| formula | system | theory | remark | thermodynamic transition level ε(+1/0) relative to the valence band maximum of amorphous InGaZnO4 [eV] |
|---|---|---|---|---|
| Ga-site Cu with added H close to the a-SiO2/a-InGaZnO4 interface | 2.8 angstroms inside the InGaZnO4 (amorphous) from interface 1 | r²SCAN | one site in one model; a metastable level in HSE06; the glass itself may hold the carrier; not checked against measurements | 0.31 |